{"formula": "TiO2 (rutile)", "case": "(111) epilayer at 25% of the pseudomorphic strain on RuO2, SG C2/m", "xc": "HSE06 on r²SCAN+rVV10 geometries", "remark": "not checked against measurements; its symmetry isn't settled", "theoretical band gap [eV]": 3.41}
{"formula": "Pca2₁ ZrO2 with Al on 6.25% and W on 3.12% of the cation sites", "case": "unstressed, disorder represented by a single Zr29Al2WO64 quasirandom cell", "xc": "DFT-HSE06", "remark": "not checked against measurements", "theoretical band gap (counting any defect levels) [eV]": 4.31}
{"formula": "(001)-oriented TiO2/SiO2 superlattice in the rutile structure", "case": "3 and 3 cation planes in turn, stress-free, space group Amm2", "xc": "r²SCAN+rVV10", "remark": "not checked against measurements", "theoretical band gap [eV]": 2.05}
{"formula": "antipolar orthorhombic (Pbca) HfO2 with Al on 6.25% of the cation sites, Si on 3.12% of the cation sites and compensating vacancies on 1.56% of the O sites", "case": "stress-free, one quasi-random Hf29Al2SiO63 cell", "xc": "HSE06 on r²SCAN+rVV10 geometries", "remark": "not checked against measurements", "theoretical band gap (counting any defect levels) [eV]": 5.67}
{"formula": "hexagonal wurtzite AlN with a cation-site Ti fraction of 4.17% and an anion-site C fraction of 4.17%", "case": "unstressed, disorder represented by a single Al46Ti2C2N46 quasirandom cell", "xc": "HSE06 on r²SCAN+rVV10 geometries", "remark": "this method missed its lab check", "theoretical band gap (counting any defect levels) [eV]": 4.83}
{"formula": "polar Pca2₁ Hf0.5Zr0.5O2 containing Mg on 6.25% of cation sites together with compensating O-site vacancies on 3.12% of O sites", "case": "(001) film, -2% epitaxial strain, one Hf15Zr15Mg2O62 SQS supercell", "xc": "DFT (LDA)", "remark": "not checked against measurements", "theoretical band gap (counting any defect levels) [eV]": 3.85}
{"formula": "monoclinic P21/c Hf0.5Zr0.5O2 co-doped with Lu (12.5%) and Ta (12.5%) on the cation sublattice", "case": "unstressed, disorder represented by a single Hf12Zr12Lu4Ta4O64 quasirandom cell", "xc": "DFT-r2SCAN", "remark": "not checked against measurements", "theoretical band gap (counting any defect levels) [eV]": 3.85}
{"formula": "antipolar o-ZrO2 (Pbca) with Ce substituted at 3.12% of the cation sites", "case": "unstressed, disorder represented by a single Zr31CeO64 quasirandom cell", "xc": "r²SCAN+rVV10", "remark": "not checked against measurements", "theoretical band gap (counting any defect levels) [eV]": 2.54}
{"formula": "polar Pca2₁ HfO2 containing Mn on 3.12% of cation sites together with compensating O-site vacancies on 1.56% of O sites", "case": "no applied stress, one quasirandom Hf31MnO63 supercell, single-domain homogeneous reversal, Pbcm-mediated, O crossing from one side of the cation planes to the other", "xc": "HSE06 on r²SCAN+rVV10 geometries", "theoretical band gap (at the transition state) [eV]": 3.75}
{"formula": "AlN in the flat-layer P6_3/mmc-type hexagonal structure (planarity imposed), 33.3% of cation sites occupied by In", "case": "unstressed, disorder represented by a single Al32In16N48 quasirandom cell", "xc": "DFT-r2SCAN", "remark": "the same calculation in HSE06 missed its lab check", "theoretical band gap (counting any defect levels) [eV]": 1.94}
{"formula": "TiO2:Al (rutile, 2 Al_Ti + 1 V_O in 8 f.u.)", "case": "lowest arrangement found, (110) film strained 50% of the way to the lattice of RuO2, space group Cm", "xc": "DD-PBE0 on r²SCAN+rVV10 geometries", "remark": "not checked against measurements", "theoretical band gap [eV]": 3.82}
{"formula": "rutile TiO2 with 2 Y for Ti and 1 O vacancy in 8 formula units", "case": "lowest arrangement found, (101) film clamped to the lattice of MoO2, space group P1", "xc": "r²SCAN+rVV10", "remark": "not checked against measurements", "theoretical band gap [eV]": 2.97}
{"formula": "180° domain wall on the (010) plane of Pca2_1 HfO2", "case": "tetragonal mode keeps its sign, polar-layer registry shifted by half a unit cell, lattice strain of 0% in a and +3% in b, normal to the polar direction", "xc": "HSE06 on r²SCAN+rVV10 geometries", "remark": "not checked against measurements", "theoretical band gap (of a single domain, on the supercell's k-mesh) [eV]": 6.04, "theoretical band gap (with the walls, on the supercell's k-mesh) [eV]": 6.00, "VBM shift relative to a single domain [eV]": 0.04, "conduction-band edge shift relative to a single domain [eV]": 0.00}
{"formula": "brookite-type TiO2 in which germanium replaces 3 of the titanium atoms in 8 formula units", "case": "single stress-free SQS cell, P1", "xc": "HSE06 on r²SCAN+rVV10 geometries", "remark": "not checked against measurements; the brookite cell's phonons weren't tested", "theoretical band gap [eV]": 4.17}
{"formula": "polar Pca2₁ ZrO2 containing Zn on 9.38% of cation sites together with compensating O-site vacancies on 4.69% of O sites", "case": "unstressed, disorder represented by a single Zr29Zn3O61 quasirandom cell", "xc": "HSE06 on r²SCAN+rVV10 geometries", "remark": "not checked against measurements", "theoretical band gap (counting any defect levels) [eV]": 5.10}
{"formula": "vacancy-compensated Gd-doped Hf0.5Zr0.5O2 (monoclinic, P21/c) with 12.5% Gd on cation sites and 3.12% vacancies on O sites", "case": "in-plane lattice fixed to the polar phase's (001) plane at +2% biaxial strain, most stable orientation of this phase, one Hf14Zr14Gd4O62 special quasirandom structure", "xc": "HSE06 on r²SCAN+rVV10 geometries", "remark": "not checked against measurements; 4f levels left out", "theoretical band gap (counting any defect levels) [eV]": 5.19}